Formula & Space group & System & Method & Result \\
\hline
AuSi$_{4}$P$_{2}$ & C2/m, #12 & - & HSE & atomic volume 17.7 Å³ per atom \\
Co-Ni-Al compound CoNiAl$_{3}$ & Imm2, #44 & - & PET-OMat-S (machine-learned potential) & atomic volume 13.3 Å³ per atom \\
Mg4Mn3S6Se & R3m & - & r²SCAN & magnetization M 1.07 μ_B/atom \\
Cr2MoVN4 & P3m1 & P3m1 order with 9% unlike pairs & GGA-PBEsol & atomic volume 8.5 Å³ per atom \\